Calculated properties

Within BEEF-vdW on rescaled rev-vdW-DF2 geometries, Ag in place of one Ru atom in the top plane of the Ru(10-11) surface (remark: the same calculation in rev-vdW-DF2 missed its lab check on pure metals) is found to have a reaction energy ΔE for host + Ag(s) → Ag-substituted host + Ru(s) of 0.00 eV and an energy of segregation from the corresponding site 4.4 Å deep to this site (negative if favorable) of -1.86 eV.

substitutional Mg at the Mo site 0.1 Å below the Mo/Si-terminated (110) surface of tetragonal MoSi2 was studied in r2SCAN+rVV10 on rescaled rev-vdW-DF2 geometries (remark: the same calculation in rev-vdW-DF2 missed its lab check on pure metals), where its reaction energy ΔE for host + Mg(s) → Mg-substituted host + Mo(s) equals 0.76 eV and its energy of segregation from the corresponding site 4.6 Å deep to this site (negative if favorable) equals -2.71 eV.